We ran r2SCAN on ordered Hf2BiSb0.5P0.5 (space group P-3m1) and found that its interband ε2 at 3 eV is 16 and its interband ε2 at 5 eV is 11.

We ran r2SCAN on Nb4C3As (space group P63/mmc) and found that its interband ε2 at 3 eV is 14 and its interband ε2 at 5 eV is 10.

We ran r2SCAN+rVV10 on BaAgAuBi2 (space group P21/m) and found that its interband ε2 at 0.5 eV is 42, its interband ε2 at 0.75 eV is 26, its interband ε2 at 1 eV is 19, its interband ε2 at 1.25 eV is 17, its interband ε2 at 1.5 eV is 17 and its interband ε2 at 2 eV is 15.

We ran r2SCAN on Ca3Ag3Sb2As (space group P-62m) and found that its interband ε2 at 3 eV is 16 and its interband ε2 at 5 eV is 6.7.

We ran r2SCAN on TiWB3 (space group Cmcm) and found that its interband ε2 at 0.5 eV is 56, its interband ε2 at 0.75 eV is 54, its interband ε2 at 1 eV is 44, its interband ε2 at 1.25 eV is 36, its interband ε2 at 1.5 eV is 27 and its interband ε2 at 2 eV is 21.

When Hf2Co2Ga (space group Immm) is calculated with r2SCAN, the interband ε2 at 0.5 eV is 47, the interband ε2 at 0.75 eV is 48, the interband ε2 at 1 eV is 38, the interband ε2 at 1.25 eV is 30, the interband ε2 at 1.5 eV is 26 and the interband ε2 at 2 eV is 19.

When Mn2RhSi (space group I-4m2) is calculated with r2SCAN, the interband ε2 at 0.5 eV is 40, the interband ε2 at 0.75 eV is 39, the interband ε2 at 1 eV is 27, the interband ε2 at 1.25 eV is 25, the interband ε2 at 1.5 eV is 31 and the interband ε2 at 2 eV is 25.

When Ca2PtSi2 (space group C2/m) is calculated with r2SCAN, the interband ε2 at 3 eV is 9.0 and the interband ε2 at 5 eV is 6.4.